[PBEsol+D3(BJ)] CaLa2Zn (P4/mmm) (remark: doubtful: it relaxed to a cell whose proportions differ from the given one's by over 8%): theoretical VBM–CBM gap = 0.00 eV
[HSE06] SrAu2Al2 (I4/mmm): density of electronic states g(E) within roughly 0.2 eV on either side of the Fermi level = 0.426 states/eV per atom
[r²SCAN] MgV2Te4 (C2/m): formation energy per atom = -0.69 eV atom⁻¹
[r2SCAN+D3(BJ)] orthorhombic cupric telluride, +4.5% biaxial strain in the (001) plane (remark: without LO-TO splitting): maximum zone-center phonon frequency (no LO-TO splitting) = 183 cm-1